Compound & Space group & Case & Method & Remark & Computed band gap [eV] \\
\hline
tetragonal intermetallic Rh4Ni(101) & #87 & 9.4 Å film & HSE06 & - & 0.00 \\
monoclinic Hf2TeSe5 & #6 & - & HSE06+D3(BJ) & doubtful & 0.67 \\
rhombohedral cesium calcium iodide (CsCaI3) & #167 & (10-10) surface, 5.0 Å film & HSE06 & - & 5.00 \\
cubic CrMnCoSi (chromium manganese cobalt silicide) & #216 & (110) surface, 4.0 Å film & PBEsol+DMFT & - & 0.00 \\
monoclinic intermetallic Ca2Ag2Zn & #12 & - & HSE06 & - & 0.00 \\
trigonal intermetallic TiTaW(11-20) & #156 & 9.0 Å film & HSE06 & - & 0.00 \\
orthorhombic MgHg2S3 (magnesium mercury sulfide) & #44 & (010) surface, 18.4 Å film & HISS & - & 2.22 \\
orthorhombic intermetallic Ni5Al(010) & #59 & 11.1 Å film & TM & - & 0.00 \\
monoclinic Ta2NbSbO10 & #6 & - & PBE0 & - & 4.16 \\
rhombohedral Sc2In2TeSe3 & #160 & - & HSE06 & - & 1.02 \\
monoclinic VAlO3 (vanadium aluminum oxide) & #11 & - & r²SCAN+D3(BJ)-ATM & not the ground state & 0.95 \\
rhombohedral Sr7CaNi2S12 (strontium calcium nickel sulfide) & #155 & - & r2SCAN & - & 0.55 \\
orthorhombic intermetallic Sr2PdAuIn4(010) & #38 & 9.1 Å film & HSE06 & - & 0.00 \\
orthorhombic intermetallic La2RhSn4(010) & #38 & 11.5 Å film & r²SCAN+SOC & - & 0.00 \\
tetragonal intermetallic ZrAg4(110) & #87 & 18.5 Å film & v2-sregTM & - & 0.00 \\
monoclinic intermetallic MnFe3Co(010) & #8 & 5.9 Å film & PBEsol & - & 0.00 \\